First-principles data

hexagonal Mn3MoNbP5 (P-6m2, hexagonal); r²SCAN+rVV10; maximum atomic magnetic moment μ_max 2.74 μ_B; min(E_non-FM) − EFM -61 meV per magnetic atom
monoclinic O8Pb3Ru2 (C2, monoclinic); r²SCAN (remark: the magnetic order is undecided); maximum atomic magnetic moment μ_max 1.24 μ_B; saturation magnetization 0.00 T
monoclinic Ba3IrO5 (C2/c, monoclinic); r²SCAN (remark: the magnetic order is undecided); maximum atomic magnetic moment μ_max 0.47 μ_B; saturation magnetization 0.03 T; min(E_non-FM) − EFM 0.0 meV per magnetic atom
orthorhombic BaS3V (Cmcm, orthorhombic); r²SCAN+U+rVV10; maximum atomic magnetic moment μ_max 1.02 μ_B; saturation magnetization 0.00 T; min(E_non-FM) − EFM -1 meV per magnetic atom
monoclinic Ag6LiNi4O12 (P2/m, monoclinic); r²SCAN; maximum atomic magnetic moment μ_max 0.10 μ_B; saturation magnetization 0.04 T; magnitude of the spin polarization at the Fermi level 83 %; min(E_non-FM) − EFM 5 meV per magnetic atom
tetragonal AgAlV2 (P4/nmm, tetragonal); r²SCAN; maximum atomic magnetic moment μ_max 1.56 μ_B; saturation magnetization 0.00 T; magnitude of the spin polarization at the Fermi level 0.00 %
Ni2MnFeH2Te2O12 (P21); r²SCAN+U; maximum atomic magnetic moment μ_max 3.95 μ_B; saturation magnetization 0.00 T; min(E_non-FM) − EFM -20 meV per magnetic atom
monoclinic F7TaTi (C2/m, monoclinic); r²SCAN+U+rVV10 (remark: the magnetic order is undecided); maximum atomic magnetic moment μ_max 0.71 μ_B; saturation magnetization 0.10 T; min(E_non-FM) − EFM 0.0 meV per magnetic atom